We ran LAK on r2SCAN geometries on an In atom (bonded to 5 O; 3.67 Å from the defect) at interstitial H (charge -1; as a hydroxyl; nearest metals Ga at 2.4 Å, Zn at 2.5 Å, Ga at 3.1 Å, Ga at 3.6 Å and Zn at 3.6 Å) in low-density amorphous structure of InGaZnO₄ at 5.24 grams per cubic centimetre (remark: such values missed their lab check, which had only other elements; a learned potential made the glass; it may ionize in a larger cell; metals trap two of the electrons, and in HSE06 such forms are almost never as stable as charge +1; includes a lasting rearrangement of the glass) and found that its ¹¹⁵In quadrupole coupling C_Q (eQV_zz/h) is -139 MHz.
When an In atom (bonded to 5 O at 2.05 to 2.20 Å) in non-crystalline In-Ga oxide of metal composition In:Ga = 1:1 (defect-free, melt-quenched sample 2) is calculated with r2SCAN with semicore states (remark: such values missed their lab check, which had only other elements; a learned potential made the glass), the ¹¹⁵In quadrupole coupling C_Q (eQV_zz/h) is -147 MHz.